DFT results

| formula | system | functional | result |
|---|---|---|---|
| Ti(OH)₃-OTi(OH)₃ cluster model of TiO₂ at the first transition state of titanium–oxygen bond scission by HF₂⁻ in water | 2 further explicit waters, etchant at 1 mol/L, a path on which the metal first binds the new group; at this point: Ti-F forms and H transfer | ωB97M-V/SMD//B3LYP-D4 | Ti-O Wiberg bond order (bond to the leaving group) 0.91; intrinsic atomic orbital charge on the central Ti 1.49 e; intrinsic atomic orbital charge on the leaving O -0.76 e; Ti-F Wiberg bond order (forming bond) 0.08 |
| Ti(OH)₃-OTi(OH)₃ (TiO₂ cluster model) + F⁻ at TS1 of aqueous Ti-O bond cleavage | no further explicit waters, etchant at 1 mol/L, a path on which the metal first binds the new group; at this point: Ti-F forms | ωB97M-V/SMD//B3LYP-D4 | Ti-O Wiberg bond order (bond to the leaving group) 0.94; intrinsic atomic orbital charge on the central Ti 1.51 e; intrinsic atomic orbital charge on the leaving O -0.78 e; Ti-F Wiberg bond order (forming bond) 0.08 |
| fourth transition state in the aqueous cleavage of the Ti-O bond of Ti(OH)3-OTi(OH)3 (a cluster model of TiO2) by H2O2 (keeping its O-O bond) | 3 further explicit waters, etchant at 1 mol/L, a path on which the metal first binds the new group; at this point: Ti-O breaks | ωB97M-V/SMD//B3LYP-D4 | Ti-O Wiberg bond order (bond to the leaving group) 0.08; intrinsic atomic orbital charge on the central Ti 1.44 e; intrinsic atomic orbital charge on the leaving O -0.70 e |
| Int-1 on the aqueous F⁻ pathway breaking the Ti-O bond of the cluster TiF₃-OTi(OH)₃ (model of TiO₂) | 3 further explicit waters, etchant at 1 mol/L, a path on which the metal first binds the new group; at this point: with the bond whole and a new group other than water on the metal | ωB97M-V/SMD//B3LYP-D4 | Ti-O Wiberg bond order (bond to the leaving group) 1.27 |